Calculated properties

At the RPBE//r²SCAN+rVV10 level, the etch step (*C)2(*CH)CH + O(g) → (*C)2(*CH)C• + OH(g) (O• taking H) on diamond(100)-(2×1) with H on both atoms of every dimer, one each (lateral cell area of 1.01 nm²) (remark: not checked against measurements; other bonds change too) shows an overall reaction energy, separated reactants to separated products of -0.18 eV, a reaction energy with products still adsorbed, relative to the separated reactants of -1.05 eV and a product desorption energy of 0.88 eV.

At the PBEsol on HSE06 geometries level, Pb_Si in β-silicon nitride (charge -1, spin 1/2, about Cs symmetry, nucleus: N with 2 Si at 1.66 Å and 1 Pb at 2.12 Å, 2.12 Å from the atom with the most spin) (remark: this charge is never the stable one) shows a ¹⁴N Fermi contact hyperfine constant of 48.6 MHz, a dipolar hyperfine coupling T of ¹⁴N (A∥ = A_iso + 2T) of 5.28 MHz, a ¹⁴N nuclear quadrupole coupling constant of -1.99 MHz and an atomic spin population (Voronoi partitioning) of 0.112 electrons.